DFT results

| Crystal | System | Theory | Result |
|---|---|---|---|
| first transition state in the aqueous cleavage of the Si-Si bond of Si(SiH3)(OH)2-SiH3 (a cluster model of silicon) by HF with acetic acid | 3 further explicit waters, etchant at 1 mol/L, its parts already together, associative path; at this point: Si-F forms | B3LYP-D4/C-PCM | length of the Si–Si bond to the leaving group 2.340 Å; magnitude of the imaginary frequency ν‡ 60 cm^-1; incipient Si–F bond length 2.241 Å; angle θ between the incipient bond and the bond to the leaving group (LG) 77 deg |
| the third transition state in the aqueous cleavage of the Si-Si bond of SiH-Si at a corner of a ten-atom cage cut from silicon and capped with H, as on a (111) face (a cluster model of silicon) by water | 3 further explicit waters, in pure water, associative path; at this point: 2 H transfers | B3LYP-D4/C-PCM | length of the Si–Si bond to the leaving group 4.110 Å; magnitude of the imaginary frequency ν‡ 947 cm^-1 |
| second transition state in the aqueous oxidation of the Si-Si bond of Si(SiH3)(OH)2-SiH3 (a cluster model of silicon) by H2O2 with HF | 3 further explicit waters, etchant at 1 mol/L, its parts already together, multistep oxidation; at this point: Si-O forms, Si-Si breaks, O-O breaks and 2 H transfers | B3LYP-D4/C-PCM | length of the Si–Si bond to the leaving group 2.453 Å; magnitude of the imaginary frequency ν‡ 414 cm^-1 |
| first transition state in the aqueous cleavage of the Si-Si bond of Si(SiH3)2(OH)-SiH3 (a cluster model of silicon) by HF2⁻ with NH4⁺ | 3 further explicit waters, etchant at 1 mol/L, its parts already together, associative path; at this point: Si-F forms | B3LYP-D4/C-PCM | length of the Si–Si bond to the leaving group 2.394 Å; magnitude of the imaginary frequency ν‡ 131 cm^-1; incipient Si–F bond length 2.179 Å; angle θ between the incipient bond and the bond to the leaving group (LG) 174 deg |
| third transition state in the aqueous cleavage of the Si-Si bond of Si(SiH3)2(OH)-SiH3 (a cluster model of silicon) by HF2⁻ | 4 further explicit waters, etchant at 1 mol/L, associative path; at this point: 2 H transfers | B3LYP-D4/C-PCM | length of the Si–Si bond to the leaving group 3.999 Å; magnitude of the imaginary frequency ν‡ 655 cm^-1 |
| gas-phase oxidative addition Rh(EtCp)(CO) + Si2H6 → Rh(EtCp)(SiH3)2(CO) | - | ωB97X-D3(BJ) | product-state d_Si–Si of the scissile bond after cleavage 2.97 Å; MBO(Si···Si) in the product, broken bond 0.12; Rh-Si distance (shorter new bond in the product) 2.32 Å; Rh-Si Mayer bond order (shorter new bond in the product) 0.86; Rh-Si distance (longer new bond in the product) 2.33 Å; Rh-Si Mayer bond order (longer new bond in the product) 0.84 |
| second intermediate in the aqueous cleavage of the Si-Si bond of SiH2(OH)-SiH2SiH3 (a cluster model of silicon) by F⁻ | 3 further explicit waters, etchant at 1 mol/L, associative path; at this point: with the bond broken and a new group on the center | B3LYP-D4/C-PCM | length of the Si–Si bond to the leaving group 4.370 Å; Si–F distance to the incoming group 1.632 Å; ∠(new ligand–central atom–leaving group) 136 deg |
| second transition state in the aqueous cleavage of the Si-Si bond of Si(OH)3-SiH3 (a cluster model of silicon) by OH⁻ | no further explicit waters, etchant at 1 mol/L, associative path; at this point: Si-Si breaks | B3LYP-D4/C-PCM | length of the Si–Si bond to the leaving group 2.865 Å; magnitude of the imaginary frequency ν‡ 119 cm^-1 |
| first transition state in the aqueous cleavage of the Si-Si bond of SiH2-SiH2 in the ring SiH2(SiH2)3 (a cluster model of amorphous silicon) by water | 3 further explicit waters, in pure water, direct path with no adduct; at this point: Si-O forms, Si-Si breaks and H transfer | B3LYP-D4/C-PCM | length of the Si–Si bond to the leaving group 3.582 Å; magnitude of the imaginary frequency ν‡ 42 cm^-1; incipient Si–O bond length 1.757 Å; angle θ between the incipient bond and the bond to the leaving group (LG) 174 deg |
| second transition state in the aqueous cleavage of the Si-Si bond of Si(OH)3-SiH3 (a cluster model of silicon) by HF with acetic acid | 3 further explicit waters, etchant at 1 mol/L, its parts already together, associative path; at this point: Si-Si breaks and H transfer | B3LYP-D4/C-PCM | length of the Si–Si bond to the leaving group 3.344 Å; magnitude of the imaginary frequency ν‡ 90 cm^-1 |
| third transition state in the aqueous cleavage of the Si-Si bond of Si(SiH3)2F-SiH3 (a cluster model of silicon) by F⁻ | 3 further explicit waters, etchant at 1 mol/L, associative path; at this point: Si-O forms and H transfer | B3LYP-D4/C-PCM | length of the Si–Si bond to the leaving group 4.384 Å; magnitude of the imaginary frequency ν‡ 238 cm^-1; incipient Si–O bond length 2.141 Å; angle θ between the incipient bond and the bond to the leaving group (LG) 41 deg |
| second intermediate in the aqueous cleavage of the Si-Si bond of Si(OH)2F-SiH3 (a cluster model of silicon) by F⁻ | 3 further explicit waters, etchant at 1 mol/L, associative path; at this point: with the bond broken and a new group on the center | B3LYP-D4/C-PCM | length of the Si–Si bond to the leaving group 4.267 Å |